* NaLiGeBr4 (Imma): HSE06 hybrid DFT calculated least direct gap 3.78 eV, calculated band gap with spin-orbit coupling 3.40 eV
* GaCr4N3 (Cmcm, #63): HSE06 hybrid DFT calculated band gap 0.00 eV
* Sr2NiCu6Zn (C2/m, #12): r2SCAN meta-GGA unscreened plasma energy of free electrons 3.53 eV, least unscreened plasma energy over polarisations 2.85 eV, lowest plasmon 9.42 eV, plasmonic quality −ε1/ε2 at 633 nm 0.40, sunlight absorbed by an opaque piece 36 %, daylight through a 10 nm film 29 %
* HfPd5Si (P4/mmm, #123): r2SCAN meta-GGA reflectance (450 nm) 62 %, reflectance (550 nm) 58 %, reflectance (633 nm) 56 %, reflectance (650 nm) 55 %
* Cs2Er2NpS6 (C2/m, #12): r2SCAN+rVV10 (remark: 4f levels left out) energy above hull 0.0 meV/atom, density 5.10 g/cm³, net moment without 4f moments 0.00 μB per formula unit, formation energy with spin-orbit coupling -2.085 eV/atom
* Hf5AgSn3 (P63/mcm, #193): r2SCAN meta-GGA states at Fermi level with spin-orbit coupling 0.63 per eV per atom
* FrRbS2 (Imm2, #44): r2SCAN+rVV10 field gradient Vzz (S) 27.7 ×10²¹ V/m², field gradient's asymmetry (S) 0.03, quadrupole coupling size (S) 46.4 MHz, highest NQR line (S) 23.2 MHz
* Ta2NbSe4 (C2/m, #12): r2SCAN meta-GGA states at the Fermi level 0.38 per eV per atom
* KNpV2O8 (C2/m, #12): r2SCAN meta-GGA hole mass (along b) 13 m_e
* NaCmPo2 (R-3m, #166): r2SCAN+rVV10 shifted to the HSE06 gap refractive index at long wavelengths 2.90, electronic permittivity 8.44, refractive index at 589 nm 3.56, birefringence at long wavelengths 0.264, birefringence at 589 nm 0.604, onset of direct absorption at 1 per μm 1.73 eV
* C6H15SSb (P31c): r2SCAN+rVV10 shifted to the HSE06 gap onset of direct absorption at 1 per μm 4.98 eV, calculated onset above band gap 0.07 eV, onset of direct absorption at 10 per μm 5.09 eV, direct absorption at 589 nm 0.00 per μm, efficiency of an ideal solar cell 0.5 μm thick by direct absorption 0.0 %
* MgZrPd2Ga2 (P-3m1, #164): r2SCAN meta-GGA quadrupole coupling size (Zr) 14.6 MHz, highest NQR line (Zr) 4.37 MHz, field gradient Vzz (Pd) 10.1 ×10²¹ V/m², field gradient's asymmetry (Pd) 0.00, quadrupole coupling size (Pd) 161 MHz, highest NQR line (Pd) 48.3 MHz
* BaSrPdSi3 (Fmmm): r2SCAN meta-GGA plasma frequency 2.90 eV, rms Fermi velocity 4.36 ×10⁵ m/s, resistivity times mean free path 27.5 ×10⁻¹⁶ Ω m², lowest plasma frequency 1.63 eV, highest plasma frequency 3.50 eV, resistivity times mean free path along best axis 19.4 ×10⁻¹⁶ Ω m²
* Cu5Au4Zn (C2/m): r2SCAN meta-GGA formation energy -0.08 eV/atom
* Zr6CoSe2 (P-62m, #189): r2SCAN meta-GGA mean Bader basin volume (Zr) 17.6 Å³, mean Bader basin volume (Co) 20.3 Å³, mean Bader basin volume (Se) 24.1 Å³
* Ba5Pt2In (I4/mcm, #140): r2SCAN meta-GGA formation energy -0.67 eV/atom
* NaLiSe (Pnma): r2SCAN meta-GGA mean Bader basin volume (Na) 9.7 Å³, mean Bader basin volume (Li) 3.8 Å³, mean Bader basin volume (Se) 45.0 Å³
* VCu2 (P6/mmm, #191): r2SCAN meta-GGA magnetic moment 0.00 μB/atom
* C24H28N4O4 (P-1): r2SCAN+rVV10 shifted to the HSE06 gap refractive index at 589 nm (at 10° from b) 1.57, refractive index at 589 nm (at 16° from a) 1.91, refractive index at 589 nm (nearly perpendicular to the ab plane) 1.98
* NbV8W3 (P3m1, #156): r2SCAN meta-GGA unscreened plasma energy of free electrons 3.32 eV, least unscreened plasma energy over polarisations 2.80 eV, lowest plasmon 22.64 eV, sunlight absorbed by an opaque piece 39 %, daylight through a 10 nm film 11 %, width of hyperbolic range 0.00 eV
* Fr2Mg2S3 (C2/m): r2SCAN+rVV10 mean Bader basin volume (Fr) 41.3 Å³, mean Bader basin volume (Mg) 6.3 Å³, mean Bader basin volume (S) 38.4 Å³
* TlCuTcF6 (P312, #149): r2SCAN meta-GGA mean Bader basin volume (Tl) 32.2 Å³, mean Bader basin volume (Cu) 12.7 Å³, mean Bader basin volume (Tc) 10.8 Å³, mean Bader basin volume (F) 15.7 Å³
* CaAu4Zn2 (I4/mmm): r2SCAN meta-GGA permittivity at 633 nm (ε1) -17, permittivity at 633 nm (ε2) 23
* Sc3Pd2In (P4/mmm, #123): r2SCAN meta-GGA bulk modulus 98 GPa